DFT results

Task: estimate the r2SCAN+rVV10 result for the etch step (*O)SiF2(CH3) + HF(g) + NH3(g) → *OH + NH3(g) + SiF3(CH3)(g) (HF breaking the last Si-O back bond, with NH3 as the proton's relay) on α-cristobalite SiO2(101) with 4.9 single silanols per nm² (1.63 nm² cell) (remark: the saddle covers only a later part of the step).
Answer: Si-F distance at the transition state (a bond that the reaction forms) 1.59 Å, N-H distance at the transition state (a bond that the reaction forms) 1.02 Å, O-H distance at the transition state (a bond that the reaction forms) 1.36 Å, F-H distance at the transition state (a bond that the reaction breaks) 2.33 Å, N-H distance at the transition state (a bond that the reaction breaks) 1.17 Å and Si-O distance at the transition state (a bond that the reaction breaks) 2.37 Å

Task: estimate the r2SCAN+rVV10 result for the etch step (*N)2(*NH)SiF + HF(g) + H2O(g) → (*N)(*NH)SiF2 + *NH + H2O(g) (HF breaking the Si-N back bond (to *N), with H2O as the proton's relay) on Si₃N₄ (amorphous, surface F: 4.3 nm⁻², surface NH: 4.3 nm⁻²) (Si center, neighbors before reaction F (1.59 Å), N (1.69 Å), N (1.80 Å) and N (1.84 Å), scission of the 1.80 Å bond, 1.16 nm² cell) (remark: one patch of a glass that a learned potential made; one site of one small amorphous model; the surface is metastable, as it has a lower form).
Answer: Si-F distance at the transition state (a bond that the reaction forms) 1.77 Å, O-H distance at the transition state (a bond that the reaction forms) 1.01 Å, N-H distance at the transition state (a bond that the reaction forms) 1.55 Å, F-H distance at the transition state (a bond that the reaction breaks) 1.50 Å, O-H distance at the transition state (a bond that the reaction breaks) 1.09 Å and Si-N distance at the transition state (a bond that the reaction breaks) 1.91 Å